Calculated properties

FeNi₂Te₃ (R3̄c, rhombohedral) by DFT-PBEsol → volume 17.3 Å³ per atom